DFT results

When Ti3Nb2V2 (space group C2/m) is calculated with r2SCAN meta-GGA, the mean distance from the V site to its 14 nearest neighbours is 2.916 Å.
When HfVCo2B6 (space group C2/m) is calculated with r2SCAN meta-GGA, the mean distance from the V site to its 14 nearest neighbours is 2.409 Å.